DFT results

rSCAN run on germanium nitride (I-43d), O substituting for N, 1 out of 16 finished: calculated widest gap near the Fermi level = 1.379 eV, calculated gap between filled and empty levels = 0.000 eV
r²SCAN run on Cs2FI (P4/mbm), Te substituting for I, 1 out of 8 finished: calculated widest gap near the Fermi level = 2.218 eV, calculated gap between filled and empty levels = 1.141 eV
r²SCAN run on Cs2AgBiBr6 (Fm-3m) finished: calculated widest gap near the Fermi level = 1.546 eV, calculated gap between filled and empty levels = 1.546 eV; vs experiment: band gap 2.19 eV (double perovskite)
GGA-PBEsol run on ZrHfMg4O8 (C2/m), neutral Hf antisite on the Mg site (4-fold site), simulation box of 28 atoms finished: calculated widest gap near the Fermi level = 3.709 eV, calculated gap between filled and empty levels = 0.000 eV